A Zr-on-Li substitution in LiGa₃ intermetallic [Pm3̄m] (1 in 8) was studied in LDA (remark: doubtful: it includes the strain energy of another functional's geometry), where its ΔE_sub equals -1.02 eV.
An O-on-N substitution (next to 2 Ge and 2 Hf) in Hf₃Ge₃N₈ [Imm2] (1 in 16) was studied in PBEsol, where its ΔE_sub equals -2.44 eV.
Within optB88-vdW, a Hf-on-Nb substitution in YNbB₄ (yttrium niobium boride) [Pmmm] (1 in 4) (remark: doubtful: it includes the strain energy of another functional's geometry) is found to have a ΔE_sub of -0.99 eV.
A F-on-O substitution (site 3 of 6) in CuZnO₂ (copper zinc oxide) [P3m1] (1 in 18) was studied in SevenNet-0 (machine-learned potential), where its ΔE_sub equals -1.12 eV.
Within r²SCAN, a C-on-Ge substitution in ordered Ge₀.₁₂₅Si₀.₈₇₅ [R3] (1 in 4) is found to have a ΔE_sub of 1.18 eV.
A P-on-Te substitution (site 1 of 4) in MoTe₄Br [P1̄] (1 in 16) was studied in MACE-MPA-0+D3(BJ) (machine-learned potential) (remark: doubtful: it relaxed to a cell whose proportions differ from the given one's by over 8%), where its ΔE_sub equals 0.74 eV.
A Ge-on-Si substitution (site 1 of 8) in ordered Hf₀.₅Ti₀.₅WSi₂ [Pm] (1 in 16) was studied in SevenNet-0 (machine-learned potential), where its ΔE_sub equals 0.36 eV.
A Br-on-O substitution in orthorhombic mercuric oxide (1 in 16) was studied in r2SCAN+D4 (remark: doubtful: it includes the strain energy of another functional's geometry), where its ΔE_sub equals 1.40 eV.